Computed values

α-cristobalite SiO₂(101) at a hydroxyl coverage of 4.9 nm⁻² (one OH per silanol Si), reaction La-O-H* + GaMe3 → La-O-GaMe2* + CH4 (next cycle's ligand exchange; following O-H* + LaCp3 → O-La(C5H5)2* + CpH and then O-La(C5H5)2* + H2O → O-La(C5H5)(OH)* + CpH and then O-La(C5H5)(OH)* + H2O → O-La(OH)2* + CpH; the grafted La is bonded to two O and two OH of the surface), 1.63 nm² supercell by transition-state theory on RPBE//r2SCAN+rVV10 (remark: r2SCAN+rVV10 missed its lab check on barriers; the starting surface has a lower form) => log10(k/s⁻¹) from the adsorbed state at 400 °C 5.6